We ran r2SCAN on Zr3BeC3 in R3m, rhombohedral and found that its net magnetization is 0.00 μ_B/atom.
We ran HSE06 on K2PdI2Br4 in I4/mmm, tetragonal and found that its calculated bandgap is 0.94 eV.
When Ta2Ir2InSb in I-42d, tetragonal is calculated with PBE, the heat of formation is -0.42 eV atom⁻¹.
When HeCo2F6 in C2 is calculated with r2SCAN+U, the theoretical density is 3.55 g/cm³ and the energy relative to competing phases is 21 meV per atom.
When Hg1212 (Hg1212) is calculated with r2SCAN, the heat of formation is -1.89 eV atom⁻¹.
We ran PBEsol+DMFT at 600 K on Na2MnRuO4 in P2/m, monoclinic (double counting: following, kelvin: 600) and found that its magnetic-ion PDOS normalized to the total DOS at the poorer DMFT gap edge (0 when the gap is absent or determined by a wide band) is 0.0 %.
When ZnIn4P4S in R3m, rhombohedral is calculated with r2SCAN+rVV10, the theoretical density is 4.63 g/cm³, the energy relative to competing phases is 38 meV per atom and the cohesive energy Ec is 3.39 eV atom⁻¹.
When TlCu2GaSe4 in I-42m, tetragonal is calculated with HSE06 with spin-orbit coupling, the calculated bandgap is 0.11 eV.
We ran HSE06 on Cs4NbSbCl12 in P4/mmm and found that its calculated min. direct gap is 0.50 eV.
When Ba2PdZn3As4 in P-4m2, tetragonal is calculated with r2SCAN+rVV10, the volume per atom is 22.4 Å3/atom.
When Ag3Zn2Cl10 in R-3, rhombohedral is calculated with r2SCAN+rVV10, the net magnetization is 0.20 μ_B/atom.
When Hf3W5Si2H10 in P4mm is calculated with r2SCAN, the theoretical density is 13.21 g/cm³, the energy relative to competing phases is 94 meV per atom, the cohesive energy Ec is 4.77 eV atom⁻¹ and the N(EF) is 0.23 per eV per atom.
When tungstyl chloride in Fmm2, orthorhombic is calculated with PBEsol, the volume per atom is 21.8 Å3/atom.
We ran r2SCAN on silver pertechnetate in I-42m, tetragonal and found that its calculated min. direct gap is 1.37 eV.
When BaIr2Se4 in P21/m, monoclinic is calculated with r2SCAN, the net magnetization is 0.00 μ_B/atom.
When Cs2Co2S2Cl in I4/mmm, tetragonal is calculated with r2SCAN+rVV10, the theoretical density is 4.81 g/cm³, the cohesive energy Ec is 3.90 eV atom⁻¹ and the N(EF) is 0.344 per eV per atom.